DFT results

InMe3 adsorbed on Ru(0001), with a quarter layer of O in hcp hollows (2×2), molecular adsorption, coverage 0.99 nm⁻²
functional: rev-vdW-DF2
remark: at best metastable, as a reacted form is lower in r2SCAN+rVV10
length of the shortest adsorbate-to-surface In-Ru bond: 3.04 Å